Calculated properties

Calculations on an O atom (bonded to 1 In, 1 Ga and 2 Zn; 2.64 Å from the defect) at an O vacancy holding one H (charge +1; as H on metal; the missing O was bonded to 1 Ga and 3 Zn; nearest metals Ga at 1.9 Å, Zn at 2.1 Å, Zn at 2.7 Å, Zn at 3.3 Å and Zn at 3.4 Å) in low-density amorphous InGaZnO4 (5.53 g/cm³) with DFT (r2SCAN) (remark: not checked against measurements; a learned potential made the glass; without the cell's charged background, about 0.2 eV higher per unit of positive charge; with the core hole its sign may differ) yield an O 1s binding energy shift in the initial-state approximation, relative to the O mean in the pristine film of 0.39 eV and an initial-state O 1s core-level binding energy shift relative to the same atom in the defect-free structure of 0.07 eV.